First-principles data

When an unsupported 2-cation-layer (010) slab cleaved from ferroelectric o-HfO₂ (Pca21) (c-axis polarization, substitution of 2 F for one O on both sides of the slab (2 per side, cell area 26 Å²)) is calculated with r2SCAN+rVV10 (remark: not checked against measurements; the film left that phase as it relaxed, and what it became depends on the search), the eff. coordination no., cation layer 1 from the surface, avg. of both faces is 6.9.
When a free-standing (111) film of 2 cation layers cut from polar orthorhombic (Pca21) Hf0.5Zr0.5O2 (polar axis c, Hf and Zr in alternate planes, with 4 H2O taken up on each face per 45 Å² cell) is calculated with r2SCAN+rVV10 (remark: not checked against measurements), the effective coordination number (ECoN) of cation layer 1 from the positive polar face is 6.4 and the effective coordination number (ECoN) of cation layer 2 from the positive polar face is 6.5.
We ran r2SCAN+rVV10 on an unsupported 4-cation-layer (001) slab cleaved from ferroelectric o-ZrO₂ (Pca21) (P along [001], double-sided H₂O adsorption (2 per face) with 1 H⁺ removed at P+ and re-adsorbed at P−, all per 27 Å² cell) (remark: not checked against measurements) and found that its effective coordination number (ECoN) of cation layer 1 from the positive polar face is 6.7, its effective coordination number (ECoN) of cation layer 2 from the positive polar face is 6.7, its effective coordination number (ECoN) of cation layer 3 from the positive polar face is 6.7 and its effective coordination number (ECoN) of cation layer 4 from the positive polar face is 6.7.